WC-type MoC, +2% (101̄0) biaxial strain | DFT-PBEsol | volume 10.4 Å³/atom
Mg₂Sc₂MoWO₈ (space group C2/m), -1.5% [010] uniaxial strain | r2SCAN+D3(BJ)-ATM (remark: not the ground state) | largest spin moment on one atom 1.630 μB